Simulation summary

Compound, Case, Method, Remark, Result
amorphous SiO2 with 2.1 OSiMe3/nm² and 2.1 OH/nm², "band of the antisymmetric Si-O stretch of O bonded to two Si (the highest in wavenumber of 3 such; one mode per cell), slab model with a cell area of 1.5 nm²", r2SCAN+rVV10, "not checked against measurements; one small patch, and a learned potential made the glass", IR band intensity per simulation cell (electric field along the surface normal) 320 km/mol
aqueous reaction between HF and SiH3-H that breaks the Si–H bond, "3 extra explicit H2O, [etchant] = 1 M, associative pathway", ωB97M-V/C-PCM//B3LYP-D4, this method missed its lab check, G(reactant complex) − G(separated reactants) at 25 °C 28.7 kJ mol⁻¹; Gibbs free energy change for forming the intermediate adduct from the separated reactants at 25 °C 94.6 kJ mol⁻¹; free energy of the product complex with respect to the isolated reactants at 25 °C -49.4 kJ mol⁻¹
amorphous In-Ga-Zn oxide (In:Ga:Zn = 3:1:2), "Zn atom (bonded to 4 O and 1 H; to 4 O without the defect; 2.13 Å from the defect) at interstitial H (charge -1; as H on metal; nearest metals Ga at 1.6 Å, Zn at 2.1 Å, In at 3.1 Å, Zn at 3.2 Å and In at 3.3 Å)", LAK on r2SCAN geometries, such values missed their lab check; a learned potential made the glass; usually not the lowest form at this charge; includes a lasting rearrangement of the glass, nuclear quadrupole coupling constant C_Q of ⁶⁷Zn 22.0 MHz
gas-phase dissociative ionization e⁻ + InCl(NMe3) → In(NMe3) + Cl⁺ + 2 e⁻, -, PBE0-D3(BJ)//ωB97X-D3(BJ), not checked against measurements, 0 K thermochemical threshold energy 17.51 eV
bare (110) face of tungsten, "reaction MoCl5 → MoCl4* + Cl* at a full inhibitor layer of C6H6 (bound by C6H6 → C6H5* + ½ H2; 2.7 per nm²), 1.48 nm² periodic slab model", r2SCAN+rVV10, "not checked against measurements; the inhibitors move aside, over an unknown barrier", "reaction energy with the products still adsorbed, referenced to the separated reactants -2.17 eV"
decomposition of adsorbed CH2C(C)CH2 to adsorbed CH2CC and CH2 over the Mo/N-terminated (001) surface of β-Mo2N, -, harmonic transition-state theory on optB88-vdW//rev-vdW-DF2, the same calculation in rev-vdW-DF2 missed its lab check on barriers; the program warned about an electronic state, log10 of the forward rate constant in s⁻¹ at 200 °C -2.6; log10 of the forward rate constant in s⁻¹ at 300 °C 0.3; log10 of the forward rate constant in s⁻¹ at 400 °C 2.3; base-10 logarithm of the per-site reverse rate constant in s⁻¹ at 300 °C and unit coverages 1.9
splitting of chemisorbed AlH2Cl into adsorbed AlHCl and a hydrogen adatom on Al-terminated θ-CuAl2(001), -, harmonic transition-state theory on optB88-vdW//rev-vdW-DF2, the same calculation in rev-vdW-DF2 missed its lab check on barriers, log10 of the forward rate constant in s⁻¹ at 200 °C 9.9; log10 of the forward rate constant in s⁻¹ at 300 °C 10.4; log10 of the forward rate constant in s⁻¹ at 400 °C 10.8; base-10 logarithm of the per-site reverse rate constant in s⁻¹ at 300 °C and unit coverages 10.1; log10 of the probability of reaction per surface impingement from the gas at 300 °C 0.0
the reaction CH3C(CH)(O)C(CH)CH2* → CH3C(O)C(CH)CH2* + CH* on Ru(10-11), -, r2SCAN+rVV10//rev-vdW-DF2, not checked against measurements, reaction energy at infinite separation of the adsorbed species -1.63 eV